First-principles data

1. InGa2P3 (R3), neutral indium antisite on the gallium site (site 1 of 2), 24-atom cell, from the pure elements: PET-MAD-S 1.6 (machine-learned potential) defect formation energy 0.5 eV